Simulation summary

Calculations on tetragonal Mg2O3Zn (I4/mmm, No. 139) with r2SCAN yield a volume per atom of 9.4 Å³/atom.

With PET-MAD-S 1.6 (machine-learned potential), we obtain for trigonal CaMg5Sb4 (P-3m1, No. 164) a volume per atom of 27.3 Å³/atom.

With r2SCAN, we obtain for CsTlSiCl5Br (Imm2) a volume per atom of 28.7 Å³/atom.

Calculations on rhombohedral ordered ZnS0.2Se0.8 (R3m, No. 160) ((11-20)-plane biaxial strain: +1.2%) with r2SCAN yield a volume per atom of 22.4 Å³/atom.

With PET-MAD-S 1.6 (machine-learned potential), we obtain for Fr2KYBr6 (Fm-3m) a volume per atom of 41.5 Å³/atom.

Calculations on tetragonal Cl4Cs2Yb (I4/mmm, No. 139) (pressure: 1.5 GPa) with PBEsol yield a volume per atom of 32.3 Å³/atom.

Calculations on monoclinic Hf2S2Se4Ti (C2/m, No. 12) with rVV10 yield a volume per atom of 23.8 Å³/atom.

With r2SCAN, we obtain for tetragonal Al2NbNi (P4/mmm, No. 123) a volume per atom of 14.3 Å³/atom.

With PBEsol, we obtain for rhombohedral ordered MgS0.5Te0.5 (R3m, No. 160) a volume per atom of 27.5 Å³/atom.

With r2SCAN+rVV10, we obtain for Fe2Co3Ge (P-3m1) a volume per atom of 11.5 Å³/atom.

With r2SCAN, we obtain for Ni2Ag3 (R-3m) a volume per atom of 14.6 Å³/atom.

With PBEsol, we obtain for tetragonal AgPt5 (P4/mmm, No. 123) a volume per atom of 15.3 Å³/atom.

Calculations on tetragonal NiTa2W (P4/mmm, No. 123) with SevenNet-l3i5 (machine-learned potential) yield a volume per atom of 16.0 Å³/atom.

With rev-vdW-DF2, we obtain for Sr7CaP4 (R3m) a volume per atom of 40.6 Å³/atom.

With PBEsol, we obtain for Ta4HfNb3C4 (P1) a volume per atom of 13.9 Å³/atom.

With MS-PBEl, we obtain for Mg4ZnCd3Ga4 (P-43m) a volume per atom of 21.5 Å³/atom.